Calculations on a Ga atom occupying an In lattice site complexed with an O self-interstitial (Ga_In–O_i) in cubic In2O3 (charge 0, on the In site with 6 O at 2.13 to 2.23 Å) with r2SCAN (remark: such values missed their lab check, which had only other elements) yield an initial-state In 3d binding-energy shift from the perfect crystal (one atom 3.1 Å from the defect's centre) of 0.06 eV, an initial-state In 3d binding-energy shift from the perfect crystal (one atom 3.2 Å from the defect's centre) of -0.03 eV, an initial-state In 3d binding-energy shift from the perfect crystal (one atom 3.3 Å from the defect's centre, the lower in value of 2 sorts there) of 0.01 eV, an initial-state In 3d binding-energy shift from the perfect crystal (one atom 3.3 Å from the defect's centre, the higher in value of 2 sorts there) of 0.11 eV, an initial-state In 3d binding-energy shift from the perfect crystal (one atom 3.4 Å from the defect's centre) of 0.08 eV and an initial-state In 3d binding-energy shift from the perfect crystal (one atom 4.0 Å from the defect's centre) of 0.11 eV.